Simulation summary

KAsS2 (space group Cc) by r²SCAN, of the electrons alone, at long wavelengths → optical anisotropy Δn 0.706
ordered NbSe0.5S1.5 (space group P-3m1, No. 164) by r2SCAN meta-GGA → spectral width of the hyperbolic region 0.19 eV, CIELAB chroma C*_ab 19, lightness index L* 63, CIELAB a* 5, CIELAB b* 18, minimum ħω_p over polarizations 1.23 eV
SnMgK2I6 (space group P312, No. 149) by DD-r²SCANH with spin-orbit coupling → calculated E_g 4.12 eV
Rh3LuB2 (space group P6/mmm, No. 191) by DFT (PBEsol) → signed spin polarisation of the current (majority +, minority −) 0.0 %, ratio of the largest to the intermediate principal plasma frequency 2.8
BiLaCa (space group I4/mmm, No. 139) by r²SCAN+rVV10 → average volume per atom 33.2 Å3/atom
Sn3ZnCa2 (space group P6_3/mmc, No. 194) by r2SCAN meta-GGA → average volume per atom 27.6 Å3/atom
scheelite-type TcCsO4 by r2SCAN meta-GGA → net magnetization 0.00 μB per atom
NbZrB2 (space group Amm2, No. 38) by anisotropic Eliashberg theory in PBEsol → anisotropic Eliashberg T_c 0.0 K
Sr3Sn2N2 (space group P21/m) by r²SCAN, from the Fermi surface → mean intraband plasma frequency 2.51 eV
galena (PbS) by r²SCAN, of the electrons alone → optical anisotropy Δn 0.000, refractive index n 3.789 [experimental value: refractive index = 4.2 (at 1900 nm, 298 K)]
Ga3Pd2Y (space group P6/mmm, No. 191) by DFT-LDA → formation energy -0.80 eV atom⁻¹
Pt3Li2 (space group R-3m, No. 166) by r2SCAN meta-GGA → line resistivity at 8 nm linewidth and 300 K (square cross-section, r2SCAN) 7.3 μΩ-cm
Ba(SH)2 (space group P21/m) by HSE06 hybrid DFT → calculated minimum direct energy gap 4.54 eV
Sc2BC2 (space group I4/mmm) by r²SCAN, from the Fermi surface → mean intraband plasma frequency 3.91 eV
trigonal NbLiO3 by r2SCAN meta-GGA → calculated density 4.64 g cm⁻³, formation energy ΔE_cp relative to the most competing phases -27 meV atom⁻¹, cohesive energy E_c 6.10 eV atom⁻¹ [experimental value: density = 4.64 g/cm³ (trigonal, X-ray density)]
Cu2ZrP2 (space group P-3m1, No. 164) by r2SCAN meta-GGA → calculated density 6.04 g cm⁻³, cohesive energy E_c 4.83 eV atom⁻¹, total DOS at the Fermi energy 0.113 per eV per atom
Zn3Mg2Ge4P9 (space group C2, No. 5) by r2SCAN meta-GGA → calculated density 3.61 g cm⁻³, formation energy ΔE_cp relative to the most competing phases 68 meV atom⁻¹, cohesive energy E_c 3.29 eV atom⁻¹, total DOS at the Fermi energy 0.22 per eV per atom
Cd2BaI6 (space group P2/c, No. 13) by r²SCAN, of the electrons alone, at long wavelengths → optical anisotropy Δn 0.075, refractive index n 2.010
PtI2 (space group Pnma) by r²SCAN with spin-orbit coupling → r2SCAN spin splitting at the valence band maximum 0.000 meV, Rashba parameter at the VBM (r2SCAN) 0.00 eV Å, r²SCAN spin-splitting energy ΔE at the CBM 0.000 meV, α_R (CBM, r2SCAN) 0.00 eV Å, valley splitting at the valence band maximum (r2SCAN) 0.000 meV
MoPoTe2 (space group Pmm2, No. 25) by r²SCAN+rVV10 → formation energy -0.14 eV atom⁻¹
CsCuF4 (space group C2/c) by r²SCAN+rVV10 → formation energy -2.23 eV atom⁻¹
PaB6 (space group Pm-3m, No. 221) by r2SCAN meta-GGA → calculated density 7.32 g cm⁻³, formation energy ΔE_cp relative to the most competing phases 79 meV atom⁻¹, cohesive energy E_c 6.59 eV atom⁻¹, total DOS at the Fermi energy 0.28 per eV per atom
Ti2O3F2 (space group Cmmm, No. 65) by r2SCAN meta-GGA → net magnetization 0.00 μB per atom
CaSiO3 (space group Cmcm, No. 63) by a learned potential, harmonic, on a structure that the potential relaxed and DFT didn't → wavenumber of the lowest-lying q = 0 optical phonon computed with an ML potential (negative for an unstable mode) 92 cm⁻¹, ML-potential frequency of the top Gamma-point phonon excluding the LO shift 1192 cm⁻¹, lowest vibrational wavenumber among modes that double the unit cell (machine-learned force field, negative when imaginary) 74 cm⁻¹, imaginary soft-mode frequency from an ML potential (most negative value, 0 if none) 0 cm⁻¹, maximum phonon frequency (machine-learning potential) 1201 cm⁻¹, average vibrational frequency calculated with a machine-learned force field 459 cm⁻¹
alpha-VNaO3 by G₀W₀@r²SCAN → calculated minimum direct band gap (G0W0+SOC) 5.86 eV, calculated energy difference between the lowest direct and fundamental quasiparticle gaps (G₀W₀ including spin–orbit coupling) 0.03 eV
Li2BF5 (space group P-1, No. 2) by r2SCAN meta-GGA → ⁷Li nuclear quadrupole resonance frequency 0.221 MHz, quadrupole coupling constant C_Q of ⁷Li 0.441 MHz
Pt2RbB2 (space group I4/mmm, No. 139) by r2SCAN meta-GGA → average volume per atom 19.8 Å3/atom
ScCl3 (space group R-3, No. 148) by r²SCAN+D4 → net magnetization 0.00 μB per atom
Sn2Bi2Te5 (space group P-3m1, No. 164) by HSE06 hybrid DFT → calculated minimum direct energy gap 0.70 eV
Au2PdO4 (space group I4_1/a, No. 88), temperature: 300 by Boltzmann equation in PET-MAD, on a structure that the potential relaxed and DFT didn't → mean lattice thermal conductivity κ_L at room temperature (BTE, machine learning potential) 25.42 W/(m K), largest eigenvalue of the κ_l tensor at room temperature (MLIP + BTE) 28.34 W/(m K), smallest eigenvalue of κ_lat (ML potential, phonon BTE, T = 300 K) 19.6 W/(m K), κ_L,max/κ_L,min at room temperature (MLIP, BTE) 1.45, MLIP-BTE average κ_lat at room temperature with no isotope scattering 26.13 W/(m K), mode-averaged relative phonon linewidth ⟨Γ/ω⟩ (MLFF + BTE, 300 K) 0.5 %
AlZr3C2 MAX phase by r2SCAN meta-GGA → net magnetization 0.00 μB per atom
TiMoRe (space group P-3m1) by r²SCAN, for the best-conducting or the mean polarisation (remark: above a zero of ε1 at 1.74 eV that is too damped to count) → energy ħω_pl of the lowest plasma resonance (highest-conductivity or mean polarisation) 12.22 eV